H at the Σ5 (310)[001] symmetric tilt grain boundary in fcc Cu, most stable site, one solute atom per 0.81 nm² | r²SCAN | nearest Cu neighbor distance of the H solute 1.77 angstrom | Bader charge of the hydrogen solute -0.29 e | Voronoi volume of the H solute 7.3 Å3